an optimally tuned hybrid with spin-orbit coupling predicts that monoclinic SrLa₂Cu₂ZnTe₃Se₃ (Cm, monoclinic) has a calculated band gap Eg of 2.20 eV.
r2SCAN+rVV10 gives trigonal TbYSb₂ (P3̄m1, trigonal) a density ρ of 6.68 g/cm³, an E_compound − E_competing phases of 88 meV per atom and an electronic DOS g(EF) of 0.12 per eV per atom.
r²SCAN predicts that orthorhombic AgCd₂As₆ (I2₁2₁2₁, orthorhombic) has a calculated band gap Eg of 0.00 eV.
PBEsol gives Hg4CdTe5 (P21) a magnetic moment per atom of 0.00 Bohr magnetons per atom.
r2SCAN+rVV10 predicts that orthorhombic Cu₂SiTe₂Se(100) (Cmc2₁, orthorhombic) has a surface energy σ of 0.34 J/m^2.
the study of a defect (r2SCAN, along one configuration coordinate) predicts that Al_Si in beta-SiB₃ has a HR factor of the defect of 2.1 and a RT width of the acceptor PL band of 0.32 eV.
r²SCAN gives monoclinic CaHf₇S₁₂ (C2/m, monoclinic) a K0 of 65 GPa.
HSE06 with spin-orbit coupling predicts that rhombohedral CaBi₂Se₄ (R3̄m, rhombohedral) has a calculated band gap Eg of 0.56 eV.
HSEsol predicts that tetragonal PbCu₁₆Zn₈Si₇Te₃₂ (P4̄2m, tetragonal) has a magnetic moment per atom of 0.00 Bohr magnetons per atom.
r²SCAN gives triclinic AlZr₃Ti₅WO₂₀ (P1̄, triclinic) a calculated lowest direct bandgap of 1.16 eV.
r2SCAN+rVV10 gives orthorhombic InCl(131) (Cmcm, orthorhombic) a surface energy σ of 0.23 J/m^2.
r2SCAN+D4 predicts that rhombohedral Bi₈Te₃ (R3̄m, rhombohedral) has a volume per atom of 35.4 A^3/atom.